Computed values

Q: What does r²SCAN give for MgScGa in F-43m?
A: The computed band-gap energy is 0.18 eV.

Q: What does HSE06 give for BaNbRhAs2 in I-4m2?
A: The computed band-gap energy is 0.00 eV.

Q: What does HSE06 give for the (10-10) surface of Ta3Nb3Pt2 in R32 (6.3 Å film)?
A: The computed band-gap energy is 0.00 eV.

Task: estimate the HSE06 result for the (11-20) surface of BaNiGe2 in R-3m (8.1 Å film).
Answer: computed band-gap energy 0.00 eV